First-principles data

When AuCa2Sr (Pnma) is calculated with hybrid DFT (HSE06), the calculated band gap is 0.00 eV. We ran PBEsol+DMFT on the (11-20) surface of TlCrVI6 (P312) (7.1 Å film) and found that its calculated band gap is 0.31 eV. We ran MS-B86bl on a neutral Se vacancy (site 1 of 2) in Zn4S3Se (Cm) (32-atom cell, from the pure elements) (remark: doubtful: it includes the strain energy of another functional's geometry) and found that its formation energy is 3.24 eV. We ran SevenNet-l3i5+D3(BJ) (machine-learned potential) on a neutral S vacancy (next to 1 Bi and 2 Sb) in a sheet of ordered BiSbS1.5Te1.5 (20-atom cell, from the pure elements) and found that its formation energy is 1.08 eV. When WVNbTaTe8 (Cm) is calculated with PET-OMat-S (machine-learned potential) (remark: doubtful: it includes the strain energy of another functional's geometry), the energy of mixing from TaNb2WTe8 and TaV2WTe8 in the Imm2 structure is -5.339 meV/atom. We ran evGW0@r²SCAN on ordered K0.25Na0.75HS (P1) and found that its onset of strong absorption (10 per μm) is 6.828 eV, its reflectance at 589 nm is 4.827 %, its refractive index at 589 nm is 1.563, its extinction coefficient at 589 nm is 0.000, its refractive index at 193 nm is 1.861 and its extinction coefficient at 193 nm is 0.136. When the (001) facet of ZnRhMg (I4/mmm) (6.8 Å film) is calculated with PET-OMat-S (machine-learned potential), the surface energy is 0.69 J/m2. We ran vdW-DF-C09 on the (11-20) facet of Ni2ZrLaGe2 (P-3m1) (4.2 Å film) (remark: doubtful: it includes the strain energy of another functional's geometry) and found that its surface energy is 1.90 J/m2. We ran r²SCAN+D3(BJ) on the (010) facet of RhY2Si2 (C2/m) (4.2 Å film) and found that its density of states within about 0.2 eV of the Fermi level is 0.741 states/eV per atom. When a neutral P vacancy (site 3 of 4) in InAl2P3 (R3) (48-atom cell) is calculated with r²SCAN+D3(BJ)-ATM, the net spin moment of the cell is 1 μB and the largest spin moment on one atom is 0.080 μB. We ran DFT (PBEsol) on AgPt3Sc4 (R-3m) and found that its density of states within about 0.4 eV of the Fermi level is 0.703 states/eV per atom. When N substituting for O (next to 2 Li and 1 Ta) in LiTaO3 (Cmcm) (1 in 18) is calculated with DFT (LDA), the net spin moment of the cell is 1 μB and the largest spin moment on one atom is 0.740 μB. We ran r²SCAN+D3(BJ) on O substituting for Se in tetradymite-type Bi2Te2Se (R-3m) (1 in 7) and found that its lattice constant a is 4.291 Å, its lattice constant c is 30.69 Å, its mean distance from the doped site to its 6 nearest neighbours is 3.021 Å and its change in volume per atom is -1.182 %. We ran WC on Tl2TeCl2Br4 (C2/m) and found that its electron effective mass is 0.59 m_e. When In substituting for Ag in SrMg4AgZn2 (R-3m) (1 in 4) is calculated with DFT (PBEsol), the density of states within about 0.4 eV of the Fermi level is 0.435 states/eV per atom. We ran hybrid DFT (HSE06) on neutral antisite Nb on the Mo sublattice (site 3 of 3) in PtMo5Nb6 (C2/m) (24-atom cell) and found that its density of states within about 0.4 eV of the Fermi level is 0.463 states/eV per atom. When a Sb-on-Te substitution (next to 1 Ga and 2 In) in a sheet of Ga4In2Te3S3 (16.7% Sb) is calculated with DFT (LDA) (remark: doubtful), the work function is 5.67 eV. We ran r²SCAN+SOC on As on a lattice site in iridium (I4/mmm) (1 in 36) and found that its substitution energy is 1.52 eV. We ran DFT (PBEsol) on the (100) facet of Hg3SnS4 (I-42m) (9.0 Å film) and found that its surface energy is 0.37 J/m2. We ran rev-vdW-DF2 on the (010) facet of ordered Hg0.4Zn0.6Se0.8Te0.2 (R3m) (4.2 Å film) and found that its ionization potential is 5.65 eV. We ran PET-OMat-S (machine-learned potential) on the (110) facet of tetratantalum hafnium pentacarbide (I4/mmm) (8.9 Å film) and found that its surface energy is 1.23 J/m2. When Mn substituting for Cu (site 2 of 4) in Cu3In2GaSe6 (C2) (1 in 6) is calculated with DFT (PBEsol), the substitution energy is 0.92 eV. When the neutral Au self-interstitial in Zn3AgAu12 (P4/mmm) (32-atom cell, from the pure elements) is calculated with optB86b-vdW (remark: doubtful: it includes the strain energy of another functional's geometry), the formation energy is 2.63 eV. We ran hybrid DFT (HSE06) on Ag substituting for Mn (site 2 of 3) in Mn3WO6 (R3) (1 in 12) (remark: doubtful) and found that its calculated widest gap near the Fermi level is 2.167 eV.